DFT results

compound & space group & functional & heat of formation [eV atom⁻¹] \\
\hline
La10PN & P2/m & DFT-HSE06 & -0.48 \\
Ba2CuAu & P63/mmc & vdW-DF3-opt2 & -0.39 \\